[r2SCAN on HSE06 geometries] monoclinic HfO2 [P21/c], Br on O's site, charge 0, spin 1/2, on the O site with 3 Hf at a mean 2.08 Å, about C1 symmetry, nucleus: O with 4 Hf at 2.12 to 2.21 Å, 2.12 Å from the atom with the most spin: quadrupole coupling eQVzz/h of ¹⁷O = -1.08 MHz, net spin on the atom (in its Voronoi cell) = 0.040 electrons
[r2SCAN on HSE06 geometries] theta-Al2O3, complex of nitrogen at the oxygen position and silicon at the aluminum position, charge +1, spin 1/2, on the Al site with 4 O at a mean 1.77 Å and the O site with 3 Al at a mean 1.79 Å, about C1 symmetry, nucleus: O with 3 Al at 1.76 to 1.88 Å, 2.73 Å from the atom with the most spin: quadrupole coupling eQVzz/h of ¹⁷O = 2.74 MHz, net spin on the atom (in its Voronoi cell) = 0.017 electrons
[r2SCAN on HSE06 geometries] monoclinic ZrO2 [P21/c], technetium at the zirconium position, charge 0, spin 3/2, about C1 symmetry, nucleus: O with 3 Zr at 2.08 to 2.16 Å, 2.77 Å from the atom with the most spin: quadrupole coupling eQVzz/h of ¹⁷O = 1.59 MHz, net spin on the atom (in its Voronoi cell) = 0.034 electrons